Simulation summary

| Crystal | Symmetry | Theory | Remark | Mixing enthalpy with respect to Cm Al$_2$PAs and Cm In$_2$PAs [meV per atom] |
|---|---|---|---|---|
| ordered Al$_{0.5}$In$_{0.5}$P$_{0.5}$As$_{0.5}$ | Cm, no. 8 | PBEsol | doubtful: it includes the strain energy of another functional's geometry | 0.633 |